| Formula | Symmetry | Case | Theory | Result | experimental value |
|---|---|---|---|---|---|
| Hg2Ge2AsP3 | C2 | - | HSE06 | V/N 23.1 Å³/atom | - |
| Ca2InPN4 | Pmn2_1 | - | r²SCAN | magnetic moment per atom 0.00 Bohr magnetons per atom | - |
| TmPt7Sb2 | I4/mmm | - | r²SCAN | bulk modulus 179 GPa | - |
| MgHg2Cd2Te5 | I-4m2 | - | strained cells' stresses (r2SCAN+rVV10) | longitudinal modulus M passed to AMSET 60 GPa | - |
| Pd7Zn | Fm-3m | - | r²SCAN | intermediate-to-maximum principal plasma frequency ratio 1; integrated solar absorptance A_sol of an optically flat surface 26 %; visible light transmittance of a film 10 nm thick 27 %; plasmonic FOM (−Re ε/Im ε) at 532 nm 0.73; reflectivity at 532 nm 65 %; reflectance difference between polarizations at 532 nm 0 points | - |
| Pr2C2H | C2/m | - | r²SCAN | bulk modulus 59 GPa | - |
| MgS2O7 (magnesium disulfate) | P-1 | (1 0 1) surface | r²SCAN | γ_surf 0.34 J m⁻² | - |
| LiPdSn | P4/nmm | - | r2SCAN+rVV10 | density ρ 6.71 g/cm3; E_compound − E_competing phases 122 meV per atom; cohesive energy 3.64 eV per atom; total DOS at the Fermi energy 0.48 per eV per atom | - |
| NiAs-type barium monoxide | P6_3/mmc | - | r²SCAN | r²SCAN fraction of the positive part of CTE(300 K) compensated by modes with γ_i < 0 0.00 %; fully quasi-harmonic mean linear thermal expansivity at room temperature computed with r2SCAN 17.6 ppm/K; thermal pressure slope ΔP_th/ΔT from 300 to 1000 K (r2SCAN) 3.64 MPa/K | BaO (Fm-3m): linear thermal expansion coefficient = 12.8 10⁻⁶/K |
| LiAlGeTe4 | I-4 | - | r2SCAN+rVV10 | E_form -0.47 eV per atom | - |
| CaCuSn | F-43m | - | r²SCAN | density ρ 5.24 g/cm3; E_compound − E_competing phases 138 meV per atom; cohesive energy 3.44 eV per atom; total DOS at the Fermi energy 0.79 per eV per atom | - |
| rock-salt HfN | Fm-3m | - | derived from Eliashberg theory (on r2SCAN's linear response, with PBEsol's spin-orbit correction) | J_d (clean limit) 200.9 MA/cm² | - |
| Ag2GeSeS2 | Cmc21 | - | r²SCAN | density ρ 5.07 g/cm3; E_compound − E_competing phases 7 meV per atom; cohesive energy 3.28 eV per atom | - |
| MgZnS2 | P-4m2 | - | r2SCAN+rVV10 | d_h 0.0 pC/N; largest shear component of the piezoelectric tensor d_ij 7.9 pC/N; max. thickness-shear k² 3.3 % | - |
| (2 1 1) chalcopyrite CdSiSb2 surface | - | - | r2SCAN+rVV10 | γ_surf 0.70 J m⁻² | - |
| MgTa2N4 | Cmcm | - | r²SCAN | bulk modulus 218 GPa | - |